orthorhombic K2Au8SnGe3 (space group Fmm2, orthorhombic) was studied in PBE, where its mean distance from Ge to its 8 nearest neighbours equals 2.871 Å.
monoclinic Pd4SiGe3 (space group Pm, monoclinic) was studied in PBEsol, where its mean distance from Ge to its 8 nearest neighbours equals 2.646 Å and its mean distance from Si to its 8 nearest neighbours equals 2.606 Å.